Calculated properties

NbLiO3 [Pm], N_O defect (2-fold site), substituted fraction x = 1/18 / SevenNet-0 (machine-learned potential) / substitution energy 4.69 eV
Co3Si [P63/mmc], W_Co defect, substituted fraction x = 1/18 / LDA (remark: doubtful: it includes the strain energy of another functional's geometry) / substitution energy 0.63 eV
MoSi2-type PdTi2, Mo_Pd defect, substituted fraction x = 1/9 / HSE06 (remark: doubtful) / substitution energy 1.29 eV
AlIn2Sc3N6 [P-3m1], O_N defect (site 3 of 3), substituted fraction x = 1/18 / PBEsol / substitution energy -1.95 eV
antiperovskite ZnNi3C, Cu_Zn defect, substituted fraction x = 1/8 / PBEsol / substitution energy 0.86 eV
CuIrMo6 [Pm-3], Pt_Cu defect, substituted fraction x = 1/4 / GAM / substitution energy -0.92 eV
NbWMn4 [F-43m], Zr substituting for W, 1 in 4 / r2SCAN (remark: doubtful) / substitution energy -0.71 eV
Zr2Hf3CN4 [I4mm], P_C defect, substituted fraction x = 1/5 / PBEsol / substitution energy 1.54 eV
ordered Cd0.375Zn0.625Te [Pmm2], Cl_Te defect (site 5 of 6), substituted fraction x = 1/16 / LDA (remark: doubtful: it includes the strain energy of another functional's geometry) / substitution energy 0.09 eV
PtTe2 [C2/m], Ga_Pt defect, substituted fraction x = 1/12 / vdW-DF2 (remark: doubtful: it includes the strain energy of another functional's geometry) / substitution energy 0.37 eV
YNaP2O7 [P21], Ge_P defect (site 1 of 2), substituted fraction x = 1/8 / MACE-MPA-0 (machine-learned potential) / substitution energy 3.90 eV
GaVO4 [Cmcm], Nb substituting for V, 1 in 6 / PBEsol (remark: doubtful: two programs disagree under PBEsol) / substitution energy -0.36 eV
ordered HgS0.25Se0.75 [P3m1], P_S defect, substituted fraction x = 1/4 / LDA (remark: doubtful: it includes the strain energy of another functional's geometry) / substitution energy 1.40 eV
Ni3PtCoFe3 [P4mm], Li_Ni defect (next to 4 Fe, 4 Ni and 4 Pt), substituted fraction x = 1/12 / PBEsol / substitution energy -0.02 eV
TiCu3 [P63/mmc], Li substituting for Cu, 1 in 18 / MACE-MPA-0 (machine-learned potential) / substitution energy 0.34 eV
GaCrV2O6 [R3], Pb_V defect (site 1 of 2), substituted fraction x = 1/8 / HSE06 (remark: doubtful: it includes the strain energy of another functional's geometry) / substitution energy 6.81 eV
SiGe [C2], Sn substituting for Ge (site 2 of 3), 1 in 15 / r2SCAN / substitution energy 0.35 eV
AlPd6Ba2As [R-3m], In_Al defect, substituted fraction x = 1/4 / PBEsol / substitution energy 0.75 eV
HfRuRhIn [F-43m], Al substituting for In, 1 in 8 / r²SCAN+SOC (remark: doubtful: it includes the strain energy of another functional's geometry) / substitution energy -1.05 eV
Rh3Zn [I4/mmm], In substituting for Zn, 1 in 8 / r2SCAN / substitution energy 0.09 eV
GaAu2Sr [P63/mmc], Ag_Au defect, substituted fraction x = 1/16 / MACE-MPA-0 (machine-learned potential) / substitution energy 0.53 eV
Sn2SrTe3 [C2/m], S_Te defect (site 1 of 2), substituted fraction x = 1/15 / r²SCAN+SOC (remark: doubtful: it includes the strain energy of another functional's geometry) / substitution energy -0.57 eV
Zn4Cd2S3Se3 [Pm], Hg_Zn defect (site 1 of 4), substituted fraction x = 1/8 / SevenNet-l3i5+D3(BJ) (machine-learned potential) / substitution energy 1.19 eV
Ir2K3O6 [R-3], Na_K defect, substituted fraction x = 1/12 / r2SCAN / substitution energy 0.37 eV